We ran PBEsol on r²SCAN+rVV10 geometries on a ferroelectric Pca2_1 Hf0.5Zr0.5O2(001) film sandwiched between Ti-terminated TiN(111) electrodes under short-circuit conditions (8 cation planes thick, ordered alloy, rock-salt TiN strained to fit the film, abrupt single-domain model, polarization counted from cubic fluorite, polarized from bottom to top, with one O vacancy between cation planes 2 and 3 from the bottom, on a site that is fourfold in the bulk, one per 79 Å², neutral cell) (remark: not checked against measurements; the film became distorted at an interface) and found that its vacancy formation energy (relative to O2 at 0 K, uncorrected) is 6.09 eV. When a shorted capacitor of wurtzite AlN (0001) between Al(111) electrodes (8 cation planes thick, fcc Al strained to fit the film, abrupt single-domain model, polarized from bottom to top, with one N vacancy in the layer of cation plane 2 from the bottom, one per 58 Å², neutral cell) is calculated with PBEsol with a finer k-mesh on r²SCAN+rVV10 geometries (remark: not checked against measurements; an electrode reconstructed), the vacancy formation energy (relative to N2 at 0 K, uncorrected) is 4.95 eV.